We ran r2SCAN+D4 on the (100) surface of ThCuPO (P4/nmm) (5.8 Å film) and found that its surface energy σ is 1.8 J/m².

When a sheet of ZrSnSe4 is calculated with HSE12s, the CBM depth below vacuum is 5.5 eV.

We ran DFT-HSE06 on NaLi4NBr2 (R-3m) and found that its electron effective mass m* is 0.34 m_e.

When a Ga_Al center in AlBaPd2 (R-3m) (1 in 8) is calculated with PET-OMat-S (machine-learned potential), the substitution energy is 0.1 eV.

When a neutral Ge-on-Tl antisite in Tl2Cu2GeTe4 (Fmm2) (36-atom cell, from the pure elements) is calculated with PET-OMat-S (machine-learned potential), the energy of formation is 1.1 eV.

We ran PBEsol+DMFT on CaV2O5 (P21/m) and found that its largest lasting magnetic moment of any d shell in the paramagnetic regime is 0.998 μ_B and its largest equal-time local magnetic moment of any d shell is 1.580 μ_B.

We ran DFT-PBEsol on a neutral Vac_Te center (site 1 of 3) in BiSn4Te5 (R-3m) (30-atom cell) (remark: doubtful: it relaxed to a cell whose proportions differ from the given one's by over 8%) and found that its DOS near E_F (about ±0.4 eV) is 0.324 states/eV per atom.

When a neutral S vacancy (site 2 of 4) in TaSn3S8 (P2/m) (24-atom cell) is calculated with rVV10, the DOS near E_F (about ±0.4 eV) is 0.233 states/eV per atom.